[DFT-r2SCAN] Ti3AuC [P21/m]: unscreened intraband plasma energy = 2.60 eV, lowest principal unscreened plasma frequency = 1.83 eV, lowest plasmon excitation energy = 13.90 eV, solar absorptivity of the opaque material = 46 %, T_vis of a 10 nm film = 26 %, width of the energy range where the principal components of Re ε differ in sign = 0.00 eV
[r²SCAN+rVV10] Cd2Ge2As3P [C2]: theoretical smallest direct gap = 0.44 eV
[r²SCAN shifted to the HSE06 gap] PtSnS [Pca21]: long-wavelength index of refraction = 3.99, ε∞ = 15.9, n at 589 nm = 4.76, optical birefringence (λ → ∞) = 0.035, birefringence Δn at 589 nm = 0.079, E_onset (direct absorption, α = 1/μm) = 1.47 eV
[DFT-r2SCAN] MgTi4Ru5 [P4/mmm]: unscreened intraband plasma energy = 4.84 eV, lowest principal unscreened plasma frequency = 4.68 eV, lowest plasmon excitation energy = 11.16 eV, solar absorptivity of the opaque material = 44 %, T_vis of a 10 nm film = 11 %, width of the energy range where the principal components of Re ε differ in sign = 0.00 eV